At the DD-RSH-CAM level, monoclinic ordered Mg0.25Zn0.75S0.25Te0.75 (#6) shows a calculated band-gap energy of 1.89 eV.

According to LDA, BaSiTeO6 (P-6c2) (remark: doubtful: it includes the strain energy of another functional's geometry) has a formation enthalpy of -2.52 eV per atom.

At the LDA level, SnSe (P3m1) shows a density of electronic states g(E) within roughly 0.2 eV on either side of the Fermi level of 0.076 states/eV per atom.

At the r2SCAN level, trigonal ZrTa2Rh9 (#164) (+2% uniaxial strain along [11-20]) shows a calculated band-gap energy of 0.00 eV.

At the r²SCAN+D3(BJ) level, rhombohedral MgS2O6 (#146) shows an effective mass of electrons of 0.79 m0.

According to optB88-vdW, trigonal AlAsSiSe (#156) (-1% uniaxial strain along [11-20]) has a lowest zone-center optical phonon frequency (negative if imaginary) of 67.32 cm-1.

According to HISS, orthorhombic ordered Rb0.6Na0.4I (#71) has a K_0 of 12 GPa.

According to AM05, cubic AuPbSb (#216) has a calculated band-gap energy of 0.00 eV.

According to PBEsol, monoclinic CuInPd (#11) has a K_0 of 143 GPa.

According to LDA, Sr2HfZrO6 (I4/m) (remark: doubtful: it includes the strain energy of another functional's geometry) has a ΔE_mix vs. I4/mcm SrHfO3 and I4/mcm SrZrO3 of 0.118 meV atom⁻¹.

According to PET-MAD-S 1.6+D3(BJ) (machine-learned potential), triclinic PdSe2Br6 (#2) (at 4 GPa) (remark: without LO-TO splitting) has a top zone-centre optical mode of 287 cm-1.

At the PBEsol level, orthorhombic ordered Sr0.75Ca0.25AuSb (#42) shows a density of electronic states g(E) within roughly 0.4 eV on either side of the Fermi level of 0.288 states/eV per atom and a highest Γ-point phonon frequency of the simulation cell of 182.3 cm-1.

At the r2SCAN level, tetragonal TiTaN (#123) shows a calculated band-gap energy of 0.00 eV.

According to r²SCAN+rVV10, orthorhombic TiIr (#63) has a formation enthalpy of -0.95 eV per atom.

According to SCAN, GaAl4Sb5 (I-4m2) (remark: doubtful: it includes the strain energy of another functional's geometry) has a formation enthalpy of -0.20 eV per atom.

According to WC, hexagonal CePt5 (#191) has a calculated band-gap energy of 0.00 eV. In experiments on it, the band gap is 0 eV (a metal, no gap).

According to r2SCAN, tetragonal ordered IrGa0.2Al0.8 (#123) has a phonon resistivity ρ_ph perpendicular to c at T = 300 K of 4.685 μΩ cm, a c-axis electron-phonon resistivity at 300 K of 5.102 μΩ cm, an electron-phonon coupling strength λ of 0.122 and an average distance an electron travels between collisions at 300 K of 80.96 nm.

At the HSE06 level, tetragonal CsCaP (#129) (at 8 GPa) shows a calculated E_g (direct) of 2.281 eV.

At the SCAN+rVV10 level, tetragonal ordered HgSn0.5Ge0.5As2 (#82) shows a formation enthalpy of 0.01 eV per atom.

At the TASK level, monoclinic Al4GeO8 (#12) shows an effective mass of electrons of 0.52 m0.

According to HSE06, orthorhombic K2PtSe2 (#36) (on the lattice of K2PtS2) has a calculated E_g (direct) of 2.630 eV.

At the LDA level, rhombohedral Zn3S2Te (#160) shows a calculated E_g (direct) of 0.148 eV.

According to PBEsol, orthorhombic Cu2GeTe3 (#44) (-2% biaxial strain in the (010) plane) has a density of electronic states g(E) within roughly 0.2 eV on either side of the Fermi level of 0.169 states/eV per atom, a strain energy of 7.096 meV atom⁻¹ and a mean in-plane normal stress in the tension-positive convention of -2.194 GPa.

According to HSE06, tetragonal LaRhAsF (#129) has a calculated band-gap energy of 0.00 eV.